According to DFT (r2SCAN), the YRhB4 (010) surface (Pbam) (terminated by 2 B, with Y beneath) has an isotropic surface stress f (tensile positive) of 0.1 N/m. According to DFT (r2SCAN), the HoS (111) surface (Fm-3m) (terminated by half a layer of S, with Ho beneath) has an isotropic surface stress f (tensile positive) of 1.1 N/m. According to DFT (r2SCAN), the NiGaGe (110) surface (F-43m) (NiGaGe-terminated, with NiGaGe beneath) has an isotropic surface stress f (tensile positive) of 1.9 N/m. At the DFT (r2SCAN) level, the PbP7 (011) surface (P21/c) (P-terminated, with Pb beneath) shows an isotropic surface stress f (tensile positive) of 0.1 N/m.